Crystal & Symmetry & Theory & Volume [Å³ per atom] \\
\hline
TaNiLaSrO6 & Cm, No. 8 & r2SCAN+U & 13 \\